Computed values

r²SCAN on HSE06 geometries predicts that the Ga vacancy adjacent to Ga-site Mn in GaN (gallium mononitride) (charge +2, spin 5/2, about Cs symmetry, nucleus: Mn with 4 N at 1.68 to 1.87 Å, part of the defect and with the most spin) (remark: not checked against measurements; a state with opposed spins is lower; the ground state is unsure; the sign means little, as η is near 1) has an e²Qq/h (⁵⁵Mn) of 20.9 MHz.